Task: estimate the r2SCAN+rVV10 result for NbReO₆(001) (space group P-42₁m).
Answer: semilocal electron affinity 6.04 eV and semilocal ionisation energy 8.37 eV

Q: What does r2SCAN+rVV10 give for NaCaSb(10-11) (space group P-62m) (remark: about 0.9 eV more on a face of like energy)?
A: The semilocal electron affinity is 1.53 eV and the semilocal ionisation energy is 2.84 eV.

Task: estimate the r2SCAN+rVV10 result for Bi₂Ge₂S₅(0001) (space group P-3m1) (remark: the crystal distorts in a learned potential).
Answer: semilocal electron affinity 5.03 eV and semilocal ionisation energy 5.74 eV

Q: What does r2SCAN+rVV10 give for Ge₂As₂S₆ClF(001) (space group P-1) (remark: the crystal distorts in a learned potential)?
A: The semilocal electron affinity is 3.61 eV and the semilocal ionisation energy is 6.27 eV.

Q: What does r2SCAN+rVV10 give for the (110) surface of SmP3O9 (space group C2221) (remark: 4f levels left out)?
A: The semilocal electron affinity is 0.74 eV and the semilocal ionisation energy is 7.02 eV.

Q: What does r2SCAN+rVV10 give for the (104) surface of Th2CdZnAs2N2 (space group P4/nmm)?
A: The semilocal electron affinity is 3.49 eV and the semilocal ionisation energy is 4.03 eV.

Q: What does r2SCAN+rVV10 give for ErVO₄(001) (space group I4₁/a) (remark: 4f levels left out)?
A: The semilocal electron affinity is 4.63 eV and the semilocal ionisation energy is 7.68 eV.

Q: What does r2SCAN+rVV10 give for Sr₂SF₂(103) (space group I4/mmm)?
A: The semilocal electron affinity is 0.21 eV and the semilocal ionisation energy is 4.25 eV.

Q: What does r2SCAN+rVV10 give for the (0001) surface of WSeS (space group P-3m1) (remark: about 0.7 eV less on a face of like energy)?
A: The semilocal electron affinity is 4.42 eV and the semilocal ionisation energy is 5.40 eV.

Q: What does r2SCAN+rVV10 give for Y₂WO₆(120) (space group P2₁2₁2₁) (remark: about 0.3 eV less on a face of like energy)?
A: The semilocal electron affinity is 3.21 eV and the semilocal ionisation energy is 7.11 eV.

Task: estimate the r2SCAN+rVV10 result for HgCdGeS₄(001) (space group I-4).
Answer: semilocal electron affinity 4.26 eV and semilocal ionisation energy 6.10 eV

Q: What does r2SCAN+rVV10 give for 2H-SiC(10-10) (space group P6₃mc)?
A: The semilocal electron affinity is 3.25 eV and the semilocal ionisation energy is 5.85 eV.
In experiments on SiC (6H, P63mc), the electron affinity is 3.45 eV. In experiments on SiC (cubic, F-43m), the ionisation energy is 7 eV (photoemission threshold).